Compound & Space group & Case & Functional & Result & lab value \\
\hline
Tl₃SbTe₃ & R3m & - & r2SCAN+rVV10 & density 7.48 g/cm³; energy above competing phases 47 meV/atom; cohesive energy 2.73 eV/atom & - \\
Pt₂NaO₄ & P1̄ & - & r2SCAN+rVV10 & density 8.55 g/cm³; energy above competing phases 167 meV/atom; cohesive energy 4.35 eV/atom & - \\
LiPbF3 & R3c & - & DFT-PBE & density 6.72 g/cm³; energy above competing phases 36 meV/atom; cohesive energy 4.17 eV/atom & - \\
Al₃SeS₂Cl₃ & Pmn2₁ & - & r2SCAN+rVV10 & density 2.51 g/cm³; energy above competing phases 7 meV/atom; cohesive energy 4.14 eV/atom & - \\
Co₂TaLiH₆ & Pmmm & nonmagnetic calculation & DFT-r2SCAN & density 7.87 g/cm³; cohesive energy 3.37 eV/atom; states at Fermi level 0.29 per eV per atom & - \\
RbHSO₃ & R3m & - & rev-vdW-DF2 & density 3.07 g/cm³; energy above competing phases 100 meV/atom & - \\
Li₂MoO₄ (dilithium molybdate) & Fd3̄m & - & DFT-PBE & density 3.74 g/cm³; energy above competing phases 47 meV/atom; cohesive energy 5.31 eV/atom & Li2MoO4 (R-3): density 3.03 g/cm³ (single crystal) \\
PbSrGeO₄ & P2₁2₁2₁ & - & DFT-r2SCAN & density 6.54 g/cm³; energy above competing phases -17 meV/atom; cohesive energy 5.01 eV/atom & - \\